Calculated properties

Crystal  Symmetry  System  Functional  Remark  WF [eV]
Ti2V2C3  C2/m  (010) surface, 7.5 Å film  DFT-LDA  -  3.68
TiCoNiCu  P4mm  (110) surface, 8.4 Å film  DFT-LDA  doubtful  4.78